Computed values

Compound, Space group, Case, Functional, Calculated band gap [eV]
Cr2CuN, Pmmn, -, HSE12, 0.00
Sn2PtS3Se3, P3m1, at p = 4.5 GPa, HSE06+D3, 0.60